Relaxed structures from a DFT study of randomly placed Mo atoms on Sc sites in Al3Sc (Pm-3m); 5.8 per 100 lattice sites, or 23% of the Sc sites

They can include metastable forms, forms that only their symmetry keeps from distorting, and reference structures, such as a clean host or a free molecule. Many lattices were held, and may come from another functional. Learned potentials proposed many of the starting structures, and made any amorphous part.

A periodic cell (156 Al, 12 Mo and 40 Sc atoms), relaxed in PBEsol with the lattice free:
208
Lattice="-0.0115 8.0489 -12.1132 0.0146 12.0778 8.0786 16.1196 0.0064 0.0196" pbc="T T T"
Mo 3.993 8.076 -12.023
Al 2.036 8.059 -10.099
Al 6.009 8.072 -10.101
Al 10.049 8.062 -10.068
Al 14.097 8.058 -10.075
Al 0.015 10.088 -10.088
Al 4.035 10.06 -10.116
Al 8.025 10.078 -10.09
Al 12.076 10.077 -10.074
Al 2.018 6.042 -8.063
Sc 0.01 8.059 -8.071
Al 2 10.118 -8.065
Al 6.029 10.066 -8.051
Al 10.051 10.073 -8.058
Al 14.127 10.095 -8.061
Sc 4.052 12.068 -8.112
Sc 8.018 12.094 -8.066
Sc 12.082 12.089 -8.069
Mo 16.067 12.059 -8.148
Al 6.038 6.031 -7.996
Al 10.049 6.035 -8.021
Al 14.097 6.018 -8.047
Sc 4.038 8.051 -8.025
Sc 8.03 8.051 -8.044
Sc 12.074 8.053 -8.039
Al 0.034 10.117 -6.084
Al 2.033 12.103 -6.082
Al 14.143 12.089 -6.062
Al 0.058 14.046 -6.114
Al 4 14.065 -6.067
Al 2.06 16.074 -6.088
Al 5.999 16.108 -6.062
Al 4.069 6.001 -5.985
Al 12.052 6.023 -6.023
Al 16.112 6.039 -6.038
Al 6.076 8.014 -5.97
Al 10.028 8.039 -6.001
Al 2.021 8.074 -6.039
Al 14.11 8.066 -6.026
Al 4.02 10.115 -6.011
Al 8.032 10.067 -6.028
Al 12.086 10.075 -6.037
Al 5.988 12.088 -6.024
Al 10.064 12.078 -6.05
Al 8.023 14.1 -6.046
Al 12.107 14.09 -6.045
Al 10.072 16.126 -6.047
Al 14.12 16.111 -6.049
Al 6.038 4.04 -5.901
Al 8.028 6.024 -5.894
Mo 8.19 3.841 -4.154
Mo 3.815 3.984 -4.145
Mo 8.114 8.232 -4.078
Al 2.065 14.034 -4.065
Sc 12.068 3.998 -4.033
Sc 16.112 3.999 -4.032
Al 2.034 6.024 -4.029
Al 6.115 5.957 -3.991
Al 9.918 6.03 -3.999
Al 14.084 6.03 -4.018
Sc 4.025 8.048 -4.027
Sc 0.019 8.065 -4.019
Sc 12.081 8.063 -4.006
Al 2.069 10.123 -4.02
Al 6.027 10.06 -4.011
Al 10.055 10.069 -4.021
Al 14.126 10.082 -3.997
Sc 0.018 12.079 -4.027
Mo 4.081 12.095 -4.012
Sc 8.041 12.084 -4.027
Sc 12.095 12.076 -4.021
Al 6.006 14.064 -4.038
Al 10.064 14.093 -4.019
Al 14.125 14.079 -4
Sc 0.023 16.081 -4.04
Sc 4.024 16.088 -4.031
Sc 8.032 16.114 -4.032
Sc 12.106 16.09 -4.015
Al 2.065 18.143 -4.042
Al 10.064 18.119 -4.016
Al 14.116 18.116 -4.022
Al 5.996 18.167 -4.036
Al 6.095 4.055 -2.052
Al 4.115 5.982 -2.071
Al 8.014 5.97 -2.077
Al 6.081 7.984 -2.063
Al 0.012 2.002 -2.023
Al 12.059 2.02 -2.002
Al 4.072 2.072 -2.027
Al 8.015 2.144 -1.988
Al 2.06 4.026 -2.043
Al 9.926 4.047 -2.008
Al 14.092 4.023 -2.014
Al 0.018 6.044 -2.02
Al 12.017 6.035 -2.017
Al 10.004 8.011 -2.046
Al 2.064 8.06 -2.005
Al 14.105 8.092 -1.991
Al 8.022 10.036 -2.034
Al 0.042 10.107 -1.976
Al 4.047 10.055 -2.021
Al 12.088 10.087 -1.988
Al 5.993 12.046 -2.032
Al 2.065 12.05 -2.021
Al 10.047 12.074 -2.02
Al 0.022 14.032 -1.98
Al 4.028 14.062 -2.034
Al 8.048 14.087 -2.01
Al 12.099 14.059 -1.976
Al 2.031 16.09 -2.019
Al 6.037 16.109 -1.993
Al 10.071 16.087 -1.997
Al 14.115 16.062 -1.984
Al 0.02 18.105 -2.012
Al 4.039 18.145 -2.023
Al 8.042 18.118 -1.989
Al 12.092 18.117 -1.988
Al 14.129 12.075 -1.895
Al 6.076 6.016 -0.074
Mo 4.015 7.976 -0.118
Mo 11.932 12.055 -0.145
Sc 0.012 0.002 -0.003
Sc 8.045 0.021 -0.002
Sc 12.077 0.024 0.021
Al 2.069 2.004 -0.015
Al 14.112 2.032 0.02
Al 6.045 2.069 -0.035
Al 10.03 2.056 0.01
Sc 0.031 4.038 -0.014
Sc 12.076 4.043 0.004
Sc 4.033 4.06 0.013
Al 10.006 6.01 -0.035
Al 2.07 6.068 -0.015
Al 14.108 6.062 0.018
Sc 0.012 8.07 0.001
Sc 8.053 8.067 0.007
Sc 12.068 8.062 0.005
Al 2.086 10.027 -0.011
Al 5.99 10.004 -0.024
Al 10.073 10.085 0.018
Al 14.109 10.23 0.041
Mo 0.202 12.054 0.001
Sc 4.05 12.081 0.027
Sc 8.036 12.063 0.017
Al 14.113 13.919 0.048
Al 10.091 14.049 0.03
Al 2.031 14.062 -0.004
Al 6.042 14.083 0.032
Sc 0.013 16.07 0.004
Sc 4.044 16.108 0.021
Sc 8.059 16.085 0.039
Sc 12.084 16.084 0.044
Mo 8.13 4.003 0.214
Al 10.063 4.042 2.035
Al 14.139 4.048 2.046
Al 2.016 4.065 2.045
Al 6.057 4.059 1.99
Al 0.048 6.043 2.038
Al 8.026 6.05 2.003
Al 4.044 6.147 2.008
Al 12.088 6.064 2.024
Al 2.139 8.047 2.014
Al 5.948 8.043 1.991
Al 10.072 8.097 2.027
Al 14.113 8.133 2.019
Al 4.045 9.943 2.008
Al 8.053 10.07 2.034
Al 16.123 10.127 1.994
Al 12.118 10.24 2.029
Al 2.049 12.036 2.009
Al 6.044 12.063 2.029
Al 10.163 12.072 2.049
Al 14.089 12.073 1.986
Al 12.12 13.914 2.034
Al 16.099 14.011 2.002
Al 8.081 14.063 2.039
Al 14.104 16.019 2.036
Al 2.019 16.088 2.015
Al 10.082 16.065 2.04
Al 4.049 14.108 2.052
Al 14.153 6.038 4.044
Al 2.06 6.05 4.043
Al 5.993 6.084 4.038
Al 10.074 6.059 4.038
Sc 0.019 8.097 4.017
Sc 8.05 8.073 4.046
Sc 12.11 8.077 4.032
Al 2.089 10.032 4.039
Al 6.01 10.054 4.047
Al 10.103 10.113 4.04
Al 14.079 10.152 4.004
Sc 4.052 12.091 4.03
Al 10.096 14.048 4.048
Al 14.075 14.008 4.009
Mo 4.088 8.109 4.124
Sc 0.075 12.061 4.052
Sc 8.026 12.084 4.057
Al 2.046 14.085 4.051
Al 6.029 14.223 4.087
Mo 12.021 12.109 4.256
Al 0.04 10.065 6.06
Al 4.041 10.091 6.078
Al 8.038 10.088 6.07
Al 12.099 10.088 6.065
Al 2.099 12.089 6.1
Al 5.994 12.146 6.102
Al 10.061 12.105 6.083
Al 14.106 12.082 6.056

A periodic cell (156 Al, 12 Mo and 40 Sc atoms), relaxed in PBEsol with the lattice free:
208
Lattice="-12.0901 -8.0381 -4.038 -8.0692 4.0207 12.138 -4.0284 12.0604 -8.0875" pbc="T T T"
Al -14.093 4.037 -10.145
Al -12.134 6.016 -10.146
Al -14.112 1.997 -8.09
Sc -16.123 4.009 -8.08
Sc -12.121 4.038 -8.071
Al -14.131 6.045 -8.09
Al -10.088 6.013 -8.088
Sc -12.119 8.039 -8.092
Sc -8.057 7.986 -8.074
Al -6.05 10.017 -8.089
Al -10.063 0.046 -6.068
Al -12.081 2.015 -6.072
Al -8.015 2.236 -6.062
Al -18.136 3.995 -6.051
Al -14.112 4.017 -6.057
Al -10.001 4.032 -6.061
Al -8.025 5.829 -6.054
Al -16.113 6.038 -6.051
Al -6.046 7.876 -6.066
Al -14.148 8.079 -6.061
Al -8.078 10.01 -6.061
Al -4.03 10.016 -6.067
Al -6.035 12.077 -6.071
Al -12.092 -2.013 -6.025
Al -14.13 -0.04 -6.016
Al -16.126 1.953 -6.032
Al -12.094 6.052 -6.047
Al -10.102 8.005 -6.047
Mo -12.057 -4.047 -4.192
Sc -12.058 0.032 -4.05
Al -6.051 2.233 -4.082
Al -6.029 5.819 -4.078
Al -10.087 6.019 -4.055
Al -14.089 6.066 -4.055
Mo -12.069 7.968 -4.107
Sc -4.035 7.983 -4.066
Al -14.055 -2.022 -4.01
Al -10.122 -2.036 -4.01
Mo -16.16 -0.011 -4.037
Sc -8.069 0.037 -4.036
Al -18.106 1.965 -4.041
Al -14.137 1.965 -4.036
Al -10.065 2.047 -4.047
Sc -16.122 4.029 -4.034
Sc -12.106 4.011 -4.047
Al -18.137 6.033 -4.03
Al -2.026 5.997 -4.02
Sc -16.128 8.043 -4.014
Sc -8.044 7.992 -4.05
Al -10.138 10.008 -4.044
Al -6.044 10.003 -4.04
Sc -8.053 12.052 -4.043
Mo -3.83 4.002 -3.857
Mo -8.234 4.031 -3.838
Al -6.035 4.027 -2.087
Al -12.094 6.072 -2.057
Al -14.067 8.086 -2.061
Al -10.134 8.052 -2.071
Al -12.084 -5.947 -2.046
Al -13.961 -3.99 -2.022
Al -10.209 -4.004 -2.026
Al -6.067 -4.023 -2.016
Al -16.033 -1.99 -2.036
Al -12.086 -2.042 -1.981
Al -8.136 -2.01 -2.009
Al -18.086 -0.018 -2.044
Al -14.06 -0.037 -2.018
Al -10.117 -0.022 -1.996
Al -6.053 0.05 -2.022
Al -16.098 1.962 -2.041
Al -12.104 2.011 -2.025
Al -8.067 2.039 -2.024
Al -4.03 2.046 -2.024
Al -18.131 4.014 -2.008
Al -14.113 4.013 -2.022
Al -10.113 4.033 -2.002
Al -1.977 4.04 -1.969
Al -16.128 6.041 -2.007
Al -8.062 6.009 -2.028
Al -4.003 6.011 -1.999
Al -20.163 6.055 -1.993
Al -6.016 7.985 -2.008
Al -18.16 8.054 -1.996
Al -8.083 10.032 -2.032
Al -16.097 10.081 -2.035
Al -12.122 10.07 -2.046
Al -10.137 12.038 -1.994
Al -8.065 14.068 -2.019
Mo -12.053 0.156 -0.081
Al -14.083 -6.021 0.001
Sc -16.092 -4.009 0.009
Al -13.91 -2.001 0.002
Al -10.255 -2.023 0.015
Al -6.069 -2.017 0.016
Sc -16.068 -0.017 0.022
Sc -8.097 -0.002 0.002
Sc -4.028 0.007 0.003
Al -18.114 2.003 -0.005
Al -14.068 1.988 0.011
Al -10.112 2.001 0.013
Al -6.047 2.019 -0.021
Al -1.966 2.046 0.014
Sc -20.168 3.993 0
Sc -16.102 4.029 0.018
Sc -12.107 4.034 0.009
Sc -8.077 4.014 0.009
Sc -4.012 4.018 0.027
Al -22.157 6.047 0.008
Al -14.107 6.047 0.019
Al -10.092 6.037 -0.011
Al -6.009 6.043 -0.008
Al -18.176 6.072 0.018
Mo -20.173 8.045 -0.031
Sc -12.103 8.045 0.004
Sc -8.078 8.029 -0.025
Sc -16.101 8.065 -0.007
Al -18.182 10.034 0.011
Al -14.059 10.094 -0.012
Al -10.126 10.074 -0.025
Sc -8.062 12.049 -0.002
Al -10.1 14.058 0.012
Mo -12.108 -4.201 0.069
Mo -12.059 12.103 0.126
Al -14.055 -3.987 2.004
Al -16.036 -1.998 2.026
Al -12.083 -1.976 2
Al -18.112 0.009 2.03
Al -13.945 -0.01 2.036
Al -10.228 -0.026 2.045
Al -6.066 -0.023 2.025
Al -20.167 2.006 2.034
Al -16.067 2.014 2.038
Al -8.109 2.008 2.029
Al -3.993 2.018 2.027
Al -22.178 3.984 2.034
Al -14.096 4.039 2.047
Al -10.103 3.998 2.044
Al -6.033 4.029 2.023
Al -18.137 4.058 2.028
Al -8.044 6.03 2.012
Al -20.162 6.063 1.996
Al -16.144 6.085 2.041
Al -12.103 6.054 2.04
Al -18.202 8.046 1.98
Al -10.054 8.054 1.99
Al -16.135 10.035 2.03
Al -12.1 10.04 2.024
Al -8.048 10.037 2.008
Al -14.095 12.023 2.02
Al -10.099 12.055 2.017
Al -12.097 14.049 2.019
Al -8.139 -2.044 2.05
Al -12.097 1.927 2.056
Al -14.104 8.056 2.11
Mo -11.9 8.033 3.854
Mo -16.312 8.097 3.86
Sc -16.105 -4.003 4.036
Al -14.056 -1.968 4.034
Al -10.104 -1.982 4.033
Sc -8.085 0.007 4.008
Al -6.016 6.035 4.029
Al -18.137 6.084 4.032
Sc -8.05 8.04 4.04
Al -10.094 10.018 4.047
Sc -12.11 16.059 4.05
Al -18.128 -2 4.071
Sc -20.147 0.008 4.059
Sc -16.1 0.006 4.057
Al -18.122 2.024 4.061
Al -14.075 2.016 4.059
Al -10.141 1.967 4.069
Al -6.058 1.998 4.067
Sc -20.16 4.022 4.057
Sc -8.079 4.022 4.051
Sc -16.103 4.071 4.064
Sc -12.11 4.072 4.084
Al -10.094 6.059 4.059
Al -14.115 6.263 4.112
Al -14.107 9.839 4.103
Sc -12.113 12.019 4.069
Mo -12.183 0.048 4.223
Al -18.127 -4.009 6.101
Al -20.14 -1.995 6.098
Al -16.14 -2.021 6.105
Al -18.143 0.005 6.093
Al -14.108 0.007 6.089
Al -10.06 -0.012 6.069
Al -16.118 2.046 6.082
Al -12.088 2.019 6.085
Al -8.089 1.962 6.108
Al -10.094 4.035 6.084
Al -6.048 4.008 6.071
Al -14.117 4.18 6.085
Al -8.083 6.035 6.071
Al -12.156 6.258 6.08
Al -14.129 8.049 6.085
Al -10.162 8.043 6.075
Al -12.147 9.835 6.073
Al -18.165 -1.991 8.1
Sc -16.142 0.026 8.105
Sc -12.107 -0.015 8.107
Al -14.121 2.043 8.099
Al -10.061 1.977 8.09
Sc -8.077 4.038 8.099
Sc -12.113 4.068 8.085
Al -10.091 6.057 8.1
Al -12.095 2.009 10.118
Al -10.086 4.021 10.114

A periodic cell (156 Al, 12 Mo and 40 Sc atoms), relaxed in PBEsol with the lattice free:
208
Lattice="-4.0073 12.1428 -0.003 -0.0042 0.0025 -16.1839 -16.0319 -4.0485 -0.0036" pbc="T T T"
Al -13.839 -1.967 -16.183
Sc -4.019 0.012 -16.182
Mo -12.014 0.26 -16.152
Al -17.997 2.008 -16.185
Al -14.019 2.01 -16.164
Al -10.038 2.058 -16.184
Sc -12.065 4.055 -16.173
Sc -4.009 4.052 -16.182
Al -9.996 6.036 -16.148
Al -6.094 6.026 -16.144
Mo -15.99 3.793 -15.977
Mo -16.049 8.137 -15.93
Al -8.072 -2.006 -14.185
Al -12.032 -1.898 -14.183
Al -10.119 0.033 -14.167
Al -6.048 0.026 -14.182
Al -1.984 0.011 -14.179
Al -4.041 2.036 -14.181
Al -8.051 2.117 -14.183
Al -18.005 4.018 -14.187
Al -14.029 3.997 -14.155
Al -1.994 4.033 -14.165
Al -9.886 4.072 -14.167
Al -6.189 4.068 -14.172
Al -16.027 6.031 -14.234
Al -11.991 6.066 -14.171
Al -4.078 6.056 -14.172
Al -18 8.14 -14.16
Al -14.064 8.117 -14.174
Al -8.021 10.112 -14.161
Al -3.976 10.111 -14.18
Al -15.961 -1.974 -14.146
Al -13.934 0.01 -14.096
Al -15.989 1.929 -14.104
Al -12.02 1.969 -14.115
Al -8.036 6.037 -14.142
Al -9.97 8.057 -14.141
Al -6.085 8.055 -14.138
Al -10.041 -1.996 -12.16
Al -14.007 -1.871 -12.173
Sc -8.031 0.003 -12.156
Sc -4.023 0.025 -12.158
Al -14.016 1.883 -12.154
Al -10.013 2.043 -12.155
Al -6.055 2.048 -12.165
Al -1.991 2.037 -12.158
Sc -16.025 4.031 -12.154
Sc -4.04 4.047 -12.158
Sc -12.019 4.056 -12.167
Al -2.014 6.041 -12.155
Al -18.024 6.068 -12.175
Al -14.018 6.053 -12.173
Al -9.878 6.079 -12.179
Al -6.185 6.062 -12.182
Sc -20.01 8.101 -12.172
Sc -16.03 8.093 -12.155
Sc -12.039 8.095 -12.179
Sc -4.011 8.069 -12.172
Al -10.023 10.117 -12.158
Al -6.015 10.115 -12.159
Mo -16.188 -0.012 -12.148
Mo -8.016 8.285 -12.092
Mo -11.862 0.007 -12.017
Mo -8.026 3.908 -12.003
Al -16.016 -1.991 -10.162
Al -12.028 -1.989 -10.152
Al -14.03 -0.001 -10.233
Al -16.025 1.967 -10.169
Al -12.02 2.011 -10.16
Al -10.003 4.057 -10.155
Al -8.026 6.086 -10.22
Al -9.991 8.091 -10.161
Al -6.05 8.09 -10.162
Al -10.011 0.01 -10.117
Al -6.018 -0.001 -10.12
Al -1.994 0.009 -10.128
Al -8.023 2.013 -10.112
Al -4.011 2.028 -10.124
Al -18.039 4.026 -10.141
Al -14.029 4.009 -10.148
Al -1.998 4.036 -10.139
Al -6.048 4.059 -10.147
Al -16.029 6.06 -10.136
Al -11.986 6.08 -10.147
Al -4.05 6.071 -10.14
Al -18.023 8.127 -10.141
Al -14.031 8.106 -10.132
Al -12.024 10.116 -10.125
Al -8.016 10.129 -10.132
Al -4.013 10.117 -10.135
Al -14.023 -2.012 -8.117
Al -10.024 -2.011 -8.08
Sc -16.025 -0.017 -8.084
Sc -12.022 0.007 -8.111
Sc -8.024 0.004 -8.083
Sc -4.004 -0.002 -8.098
Al -14.029 2.014 -8.138
Al -10.022 2.034 -8.107
Al -6.01 2.015 -8.075
Al -1.999 2.018 -8.081
Sc -16.031 4.024 -8.12
Sc -4.023 4.045 -8.109
Sc -12.029 4.05 -8.126
Sc -8.016 4.051 -8.092
Al -2.007 6.046 -8.106
Al -18.025 6.061 -8.082
Al -14.036 6.067 -8.083
Al -10.024 6.085 -8.123
Al -6.023 6.079 -8.124
Sc -20.014 8.099 -8.092
Sc -16.038 8.109 -8.107
Sc -12.034 8.105 -8.084
Sc -8.018 8.109 -8.081
Sc -4.011 8.089 -8.094
Al -10.025 10.128 -8.079
Al -6.005 10.127 -8.083
Al -16 -2.041 -6.051
Al -14.004 0.004 -6.078
Al -10.052 0.017 -6.053
Al -16.025 1.98 -6.097
Al -8.019 2.022 -6.053
Al -12.038 2.066 -6.1
Al -18.004 4.031 -6.056
Al -6.012 4.03 -6.055
Al -1.999 4.018 -6.053
Al -14.055 4.05 -6.068
Al -10.038 4.063 -6.069
Al -12.079 6.08 -6.054
Al -8.031 6.078 -6.061
Al -3.994 6.064 -6.06
Al -17.996 8.09 -6.065
Al -14.068 8.093 -6.061
Al -12.025 -1.977 -6.018
Al -8.053 -2.01 -6.04
Al -5.996 0 -6.013
Al -2.01 0 -6.014
Al -3.996 1.992 -6.022
Al -16.029 6.033 -6.011
Al -10.042 8.118 -6.044
Al -6.006 8.116 -6.048
Al -3.967 10.116 -6.044
Al -8.016 10.154 -6.015
Mo -16.027 8.112 -4.274
Mo -12.052 0.215 -4.23
Mo -16.026 3.821 -4.227
Al -13.843 -1.999 -4.001
Al -10.218 -1.985 -3.993
Sc -15.978 -0.027 -4.031
Sc -8.084 -0.006 -4.019
Mo -4.016 -0.014 -4.001
Al -17.993 2.009 -4.029
Al -14.03 2.034 -4.036
Al -10.07 2.033 -4.045
Al -5.994 1.987 -4.036
Al -1.989 1.983 -4.027
Sc -8.036 4.046 -4.037
Sc -12.077 4.078 -4.026
Sc -3.991 4.058 -4.025
Al -17.825 6.036 -3.988
Al -14.228 6.047 -3.991
Al -10.075 6.086 -4.025
Al -6.004 6.078 -4.029
Sc -19.922 8.088 -4.014
Sc -12.125 8.103 -4.006
Sc -8.029 8.089 -4.022
Sc -3.957 8.105 -4.012
Al -10.038 10.145 -4.028
Al -5.995 10.153 -4.026
Al -15.888 -2.028 -2.023
Al -12.029 -1.999 -2.001
Al -8.179 -2.019 -2.017
Al -13.851 -0.012 -2.035
Al -10.219 -0.01 -2.038
Al -6.029 -0.001 -2.04
Al -1.968 -0.003 -2.04
Al -12.06 1.991 -2.043
Al -8.065 2.01 -2.035
Al -4 1.995 -2.044
Al -15.99 2.075 -2.019
Al -6.024 4.032 -2.018
Al -1.962 4.037 -2.021
Al -17.801 4.067 -2.006
Al -14.228 4.075 -2.013
Al -10.064 4.051 -2.021
Al -8.038 6.05 -2.002
Al -16.023 6.062 -2.002
Al -12.181 6.07 -2.009
Al -3.957 6.071 -2.011
Al -17.753 8.094 -2.01
Al -14.307 8.099 -2.007
Al -10.079 8.1 -2.017
Al -5.985 8.106 -2.016
Al -3.839 10.115 -2.009
Al -8.019 10.16 -2.049
Mo -8.049 3.949 -0.209
Al -10.213 -1.98 -0.024
Sc -15.968 -0.029 -0.029
Sc -8.08 -0.011 -0.014
Al -6.061 2.042 -0.009
Al -1.963 2.02 -0.012
Al -17.826 6.037 -0.042
Al -14.213 6.041 -0.043
Sc -19.937 8.102 -0.016
Sc -12.093 8.092 -0.012
Sc -8.027 8.128 -0.039
Sc -3.989 8.087 -0.004
Al -10.06 10.123 -0.016
Al -5.979 10.129 -0.012
